formula; space group; method; incompressibility [GPa]
Ti3V2B6; Cmmm; r2SCAN meta-GGA; 251